DFT results

## C1 Mo1 W1 (#164), neutral C vacancy, 24 atoms/cell
DFT-r2SCAN results
mean outward shift of the defect site's first shell of neighbours: -0.089 Å
largest shift of a host atom: 0.099 Å

## Cd1 Pb6 Te7 (#139), neutral Cd antisite on the Pb site (site 1 of 3), 28 atoms/cell
DFT-PBEsol results
mean outward shift of the defect site's first shell of neighbours: -0.065 Å
largest shift of a host atom: 0.195 Å

## Co4 Nb1 Rh1 (#216), neutral Nb antisite on the Co site, 24 atoms/cell
DFT-r2SCAN results
mean outward shift of the defect site's first shell of neighbours: 0.063 Å
largest shift of a host atom: 0.105 Å

## K2 P3 (#70), neutral K vacancy (8-fold site), 40 atoms/cell
DFT-r2SCAN results
mean outward shift of the defect site's first shell of neighbours: 0.050 Å
largest shift of a host atom: 0.211 Å

## C1 Mo1 N1 Ti1 (#164), neutral Ti antisite on the Mo site, 32 atoms/cell
DFT-r2SCAN results
mean outward shift of the defect site's first shell of neighbours: 0.028 Å
largest shift of a host atom: 0.042 Å

## Nb1 O3 Sr1 (#167), neutral Sr vacancy, 40 atoms/cell
DFT-r2SCAN results
mean outward shift of the defect site's first shell of neighbours: 0.075 Å
largest shift of a host atom: 0.172 Å

## Mg2 Pd1 Sc2 (#139), neutral Sc antisite on the Pd site, 25 atoms/cell
DFT-r2SCAN results
mean outward shift of the defect site's first shell of neighbours: 0.167 Å
largest shift of a host atom: 0.230 Å

## Ti2Rh9Cu (P4/mmm), neutral Rh vacancy (site 4 of 4), 48-atom cell
DFT-r2SCAN results
mean outward shift of the defect site's first shell of neighbours: -0.026 Å
largest shift of a host atom: 0.058 Å

## Ga7 In1 P8 (#38), neutral In antisite on the Ga site (site 4 of 4), 32 atoms/cell
DFT-r2SCAN results
mean outward shift of the defect site's first shell of neighbours: 0.129 Å
largest shift of a host atom: 0.130 Å

## Ag1 As4 Cu3 Sr2 (#115), neutral As vacancy (site 2 of 3), 30 atoms/cell
DFT-r2SCAN results
mean outward shift of the defect site's first shell of neighbours: 0.089 Å
largest shift of a host atom: 0.145 Å

## Al5 Cu1 Ti1 (#160), neutral Cu antisite on the Al site (site 1 of 5), 28 atoms/cell
DFT-r2SCAN results
mean outward shift of the defect site's first shell of neighbours: -0.022 Å
largest shift of a host atom: 0.062 Å

## HfTa4VC4 (R-3m), neutral Ta vacancy (site 1 of 2), 40-atom cell
DFT-r2SCAN results
mean outward shift of the defect site's first shell of neighbours: 0.039 Å
largest shift of a host atom: 0.065 Å

## Cu1 Ru2 Zn9 (#123), neutral Cu antisite on the Zn site (site 3 of 4), 48 atoms/cell
DFT-r2SCAN results
mean outward shift of the defect site's first shell of neighbours: -0.019 Å
largest shift of a host atom: 0.067 Å

## HfTa5C5 (C2/m), neutral Ta vacancy (site 1 of 3), 33-atom cell
DFT-r2SCAN results
mean outward shift of the defect site's first shell of neighbours: 0.058 Å
largest shift of a host atom: 0.077 Å

## Al3 Au7 La2 (#10), neutral Au vacancy (site 5 of 5), 24 atoms/cell
DFT-r2SCAN results
mean outward shift of the defect site's first shell of neighbours: -0.071 Å
largest shift of a host atom: 0.146 Å

## Sc2Cr2CSi2 (C2/m), neutral Cr-on-Sc antisite, 28-atom cell
DFT-r2SCAN results
remark: doubtful
mean outward shift of the defect site's first shell of neighbours: -0.032 Å
largest shift of a host atom: 0.074 Å

## As1 Sb3 Te3 (#12), neutral Te vacancy (site 1 of 3), 42 atoms/cell
rVV10 results
mean outward shift of the defect site's first shell of neighbours: -0.159 Å
largest shift of a host atom: 0.691 Å

## Al8 Ca1 Mg3 (#156), neutral Al vacancy (site 4 of 4), 36 atoms/cell
DFT-r2SCAN results
mean outward shift of the defect site's first shell of neighbours: -0.029 Å
largest shift of a host atom: 0.163 Å

## Au1 Mg1 Rb1 Te2 (#12), neutral Mg vacancy, 30 atoms/cell
DFT-r2SCAN results
mean outward shift of the defect site's first shell of neighbours: -0.176 Å
largest shift of a host atom: 0.814 Å

## S1 Se4 Te3 Zn8 (#6), neutral Zn vacancy (site 6 of 8), 32 atoms/cell
DFT-r2SCAN results
mean outward shift of the defect site's first shell of neighbours: -0.028 Å
largest shift of a host atom: 0.152 Å

## Ge1 Ir6 Zn5 (#65), neutral Ge antisite on the Zn site (site 3 of 3), 36 atoms/cell
DFT-r2SCAN results
mean outward shift of the defect site's first shell of neighbours: -0.002 Å
largest shift of a host atom: 0.058 Å

## TaNbW6 (Cmmm), neutral W-on-Ta antisite, 32-atom cell
DFT-r2SCAN results
mean outward shift of the defect site's first shell of neighbours: -0.019 Å
largest shift of a host atom: 0.020 Å

## Ca2RhPt3Si4 (P-4m2), neutral Ca-on-Pt antisite (4-fold site), 40-atom cell
DFT-r2SCAN results
mean outward shift of the defect site's first shell of neighbours: 0.230 Å
largest shift of a host atom: 0.235 Å

## Ge4 Se3 Te1 (#6), neutral Se antisite on the Te site, 32 atoms/cell
r²SCAN+rVV10 results
mean outward shift of the defect site's first shell of neighbours: -0.129 Å
largest shift of a host atom: 0.146 Å

## CaNbPd6 (P4/mmm), neutral Ca vacancy, 32-atom cell
DFT-r2SCAN results
mean outward shift of the defect site's first shell of neighbours: -0.075 Å
largest shift of a host atom: 0.174 Å

## Bi2 Sb1 Se3 (#164), neutral Sb vacancy, 36 atoms/cell
r²SCAN+D3(BJ) results
mean outward shift of the defect site's first shell of neighbours: -0.312 Å
largest shift of a host atom: 0.321 Å

## SnHgSe2 (R3m), neutral Sn-on-Hg antisite, 28-atom cell
r²SCAN+D3(BJ) results
mean outward shift of the defect site's first shell of neighbours: 0.308 Å
largest shift of a host atom: 2.381 Å

## Mg3 Sc1 Zn8 (#156), neutral Zn vacancy (site 3 of 4), 36 atoms/cell
DFT-r2SCAN results
mean outward shift of the defect site's first shell of neighbours: -0.060 Å
largest shift of a host atom: 0.077 Å

## In1 Mn4 Nb1 (#216), neutral Nb vacancy, 24 atoms/cell
DFT-r2SCAN results
mean outward shift of the defect site's first shell of neighbours: 0.038 Å
largest shift of a host atom: 0.075 Å

## Ge2 Hf1 Ni3 (#194), neutral Hf vacancy, 36 atoms/cell
DFT-r2SCAN results
mean outward shift of the defect site's first shell of neighbours: -0.033 Å
largest shift of a host atom: 0.168 Å

## La1 P1 S1 Zn1 (#166), neutral Zn vacancy, 32 atoms/cell
DFT-r2SCAN results
mean outward shift of the defect site's first shell of neighbours: 0.157 Å
largest shift of a host atom: 0.381 Å

## Ni2 Ta3 (#139), neutral Ta vacancy (13-fold site), 25 atoms/cell
DFT-r2SCAN results
mean outward shift of the defect site's first shell of neighbours: -0.086 Å
largest shift of a host atom: 0.246 Å